When ordered In0.5Sc0.5N [P3m1, #156] is calculated with DFT (PBEsol), the static εr is 13.0.